DFT results

- cubic Ba2SrSeO6 (Fm-3m, cubic): r2SCAN meta-GGA E_f -2.32 eV per atom
- hexagonal InGaS3 (P61, hexagonal): r2SCAN+rVV10 E_f -0.80 eV per atom
- tetragonal triniobium aluminide (P4/mmm, tetragonal): r2SCAN meta-GGA total magnetic moment per atom 0.00 μB/atom
- tetragonal MnFeSnSe3 (P4/nmm, tetragonal): r2SCAN+rVV10 largest local moment 3.94 μB, magnetic polarization J 0.00 T, min(E_non-FM) − EFM -300 meV per magnetic atom
- orthorhombic VRuAs (Pnma, orthorhombic): r2SCAN meta-GGA largest local moment 1.82 μB, magnetic polarization J 0.00 T, spin polarization ratio at the Fermi energy (absolute value) 0.00 %, min(E_non-FM) − EFM -98.8 meV per magnetic atom
- orthorhombic ordered Sr0.5Ca0.5GeO3 (Pmc21, orthorhombic): r2SCAN meta-GGA E_f -2.44 eV per atom
- La2AlCr2N5 (Cmmm): r2SCAN meta-GGA theoretical density 5.69 g/cm³, E_hull (compound itself excluded from the hull) 339 meV/atom, crystal binding energy relative to isolated atoms 5.19 eV per atom, D(EF) 0.12 per eV per atom
- rhombohedral CaVN2 (R-3m, rhombohedral): GGA-PBEsol (remark: the magnetic order is undecided) total magnetic moment per atom 0.00 μB/atom